Computed values

At the AM05 level, a neutral Zn vacancy (V$_\text{Zn}$) in C15 ZrZn$_2$ [Fd-3m, cubic] (24 atoms/cell) (remark: doubtful) shows a density of states N(E) averaged over approximately E$_F$ ± 0.4 eV of 0.979 states/eV per atom. At the revPBE+D3(BJ) level, Zn substituting for Ga in GaAl7 [Cmmm] (1 in 4) shows a density of states N(E) averaged over approximately E$_F$ ± 0.4 eV of 0.396 states/eV per atom. According to BLYP, a neutral C vacancy (next to 5 Al) in Al4Zr2C5 [R-3m] (33-atom cell) has a density of states N(E) averaged over approximately E$_F$ ± 0.4 eV of 0.085 states/eV per atom. According to PBEsol, a neutral Hf vacancy (V$_\text{Hf}$) (site 1 of 2) in Hf$_2$ZrTiSi$_4$ (hafnium zirconium titanium silicide) [Pm, monoclinic] (32 atoms/cell) has a density of states N(E) averaged over approximately E$_F$ ± 0.4 eV of 0.403 states/eV per atom. At the r2SCAN level, Ga on the Sn site (Ga$_\text{Sn}$) in Hf$_2$CSn MAX phase (1 out of 8) shows a density of states N(E) averaged over approximately E$_F$ ± 0.4 eV of 0.317 states/eV per atom. At the LDA level, PtPdTe$_2$S$_2$ [Pm, monoclinic] shows a density of states N(E) averaged over approximately E$_F$ ± 0.4 eV of 0.361 states/eV per atom. At the PBE level, Hf3TiCN3 [R3m] shows a density of states N(E) averaged over approximately E$_F$ ± 0.4 eV of 0.306 states/eV per atom. According to r2SCAN, neutral Sb on the Al site (Sb$_\text{Al}$) (next to 1 As and 3 Sb) in Ga$_3$Al$_2$AsSb$_4$ [Cm, monoclinic] (30 atoms/cell) has a density of states N(E) averaged over approximately E$_F$ ± 0.4 eV of 0.089 states/eV per atom.